With vdW-DF-C09, we obtain for ordered MgTe₀.₅Se₀.₅ (Cm) (remark: doubtful: it includes the strain energy of another functional's geometry) an E_mix (ref. MgTe and MgSe, both P63mc) of 19.12 meV/atom.